First-principles data

When the reaction MeSH → CH3S* + H* (MeSH = methanethiol) on bare molybdenum(110) (surface cell area 1.12 nm²) is calculated with optB88-vdW//r2SCAN+rVV10 (remark: not checked against measurements), the reaction energy from the separated reactants to the adsorbed products is -3.14 eV.
We ran r2SCAN+rVV10//rev-vdW-DF2 on CH₂CH₂OH* → CH₂CHOH* + H* on Ir(111) (remark: not checked against measurements) and found that its ΔE of reaction with adsorbates at infinite separation is -0.28 eV.
We ran HSE06-D3(BJ)//r2SCAN+rVV10 with a ωB97M-V cluster correction on the reaction Ge2H6(g) + Cl* → GeH3* + GeH3Cl(g) (exchange with a surface group; the two bonds swap partners) at a surface Si atom that is rebonded to a step on chlorine-covered silicon (001)-2×1 surface containing rebonded SB steps (4.73 nm² supercell) (remark: not checked against measurements; other bonds change too; the product isn't quite the equation's) and found that its energy change on going from the separated reactants to the separated products is 1.32 eV, its ΔE_rxn from the separated reactants to the adsorbed products, prior to desorption is 1.01 eV and its energy required to desorb the gaseous product is 0.31 eV.
When the reaction HfCl4 → HfCl3* + Cl* (dissociative adsorption) on bare β-Si3N4(0001) (1.50 nm² cell) is calculated with RPBE//r2SCAN+rVV10 (remark: not checked against measurements), the reaction energy at the most stable site found, from separated reactants to product is -3.63 eV.
When AlF₂I(a) → AlF₂(a) + I(a) on NiAl(110)-Al/Ni is calculated with r2SCAN+rVV10//rev-vdW-DF2 (remark: this method puts whole depositions too far uphill; a bond is so stretched that an adsorbate may be little more than its pieces), the ΔE of reaction with adsorbates at infinite separation is -0.06 eV.
When the etch step Cl2(g) → 2 Cl (each on 3 Rh) (Cl2 breaking its Cl-Cl bond) on adsorbate-free Rh(111) (0.99 nm² supercell) is calculated with RPBE//r2SCAN+rVV10 (remark: not checked against measurements; its electronic state is in doubt; r2SCAN+rVV10's magnetism here may be an artefact), the reaction energy ΔEr from the isolated reactants to the product is -3.20 eV.
When the reaction [S]* + Hf(OtBu)4 → OtBu* + [S]Hf(OtBu)3* (Hf(OtBu)4 = tetrakis(tert-butoxo)hafnium) at a full inhibitor layer of butanethiol (bound by BuSH → C4H9* + S* + ½ H2; 2.7 per nm²), less one molecule per cell, on bare tungsten(110) (surface cell area 1.48 nm²) is calculated with rev-vdW-DF2//r2SCAN+rVV10 (remark: not checked against measurements), the reaction energy from the separated reactants to the adsorbed products is -0.08 eV.
We ran optB88-vdW//r2SCAN+rVV10 on the reaction O-H* + Si2Cl6 → O-SiCl3* + SiHCl3 on SiOCH, modeled as methylated amorphous SiO₂ with 2.8 Si-CH₃ and 1.4 OH per nm² (surface cell area 1.45 nm²) (remark: not checked against measurements; one patch of a glass that a learned potential made; the slab may have a lower form) and found that its reaction energy from the separated reactants to the adsorbed products is -2.17 eV, its ΔEr for non-interacting reactants going to non-interacting products is -1.44 eV and its energy of desorption of the volatile product is 0.74 eV.
When the splitting of an adsorbed C₂H₂ molecule into 2 CH adspecies on Al/Rh-terminated RhAl(110) is calculated with r2SCAN+rVV10//rev-vdW-DF2 (remark: not checked against measurements), the ΔE of reaction with adsorbates at infinite separation is 1.43 eV.
We ran HSE06-D3(BJ)//r2SCAN+rVV10 on the reaction O-H* + MoO2Br2 → O-MoO2Br* + HBr on OH-terminated amorphous Al₂O₃ (7.2 OH nm⁻²) (surface cell area 1.11 nm²) (remark: not checked against measurements; one patch of a glass that a learned potential made; other bonds change too; the slab has a lower form) and found that its reaction energy from the separated reactants to the adsorbed products is -1.64 eV, its ΔEr for non-interacting reactants going to non-interacting products is -1.08 eV and its energy of desorption of the volatile product is 0.56 eV.
We ran RPBE//rev-vdW-DF2 on the reaction Mo((CH3)3CN)* → Mo(CH3C(CH2)(CH3)N)* + H* on Si-terminated Mo5Si3(110) (remark: this method puts whole depositions too far uphill) and found that its ΔE of reaction with adsorbates at infinite separation is 0.10 eV.
We ran HSE06-D3(BJ)//r2SCAN+rVV10 on the ligand transfer F* + Hacac → acac* + HF, which hands acac to a top Al atom (originally bonded to 4 F and 2 O) on amorphous AlOF (1.39 nm² cell) (remark: not checked against measurements; one site of one small amorphous model; other bonds change too; the starting site has a lower form) and found that its ΔE_rxn (separated reactants → adsorbed products, before desorption) is 0.61 eV.
When H₂O* + I* -> HI* + OH* on Al/Ir-terminated IrAl (110) is calculated with r2SCAN+rVV10//rev-vdW-DF2 (remark: not checked against measurements), the ΔE of reaction with adsorbates at infinite separation is 1.24 eV.
We ran HSE06-D3(BJ)//r2SCAN+rVV10 on the reaction O-H* + Hf(NEtMe)4 → O-Hf(NEtMe)3* + HNEtMe (Hf(NEtMe)4 = tetrakis(ethylmethylamido)hafnium) at a full inhibitor layer of bis(dimethylamino)dimethylsilane (bound by SiMe2(NMe2)2 + H* → SiC4H12N* + C2H7N; 1.7 per nm²) on OH-terminated amorphous HfO₂ (6.7 OH nm⁻²) (surface cell area 1.19 nm²) (remark: not checked against measurements; a surface atom is drawn up, over an unknown barrier; one patch of a glass that a learned potential made) and found that its reaction energy from the separated reactants to the adsorbed products is -0.33 eV and its ΔEr for non-interacting reactants going to non-interacting products is -0.01 eV.
We ran rev-vdW-DF2 on the reaction iPr-amd* + O* → CH3CH(CH2)NC(CH3)NCH(CH3)CH3* + OH* on Co(0001) (iPr-amd: N,N'-diisopropylacetamidinate) (remark: not checked against measurements) and found that its ΔE of reaction with adsorbates at infinite separation is 0.13 eV.
When the reaction Ti(CH3NCH2)* → Ti* + CH3NCH2* on Al-terminated γ-TiAl(110) is calculated with r2SCAN+rVV10//rev-vdW-DF2 (remark: this method puts whole depositions too far uphill; the energy of spin polarization is rev-vdW-DF2's; the slab's lower magnetic state isn't used), the ΔE of reaction with adsorbates at infinite separation is 1.15 eV.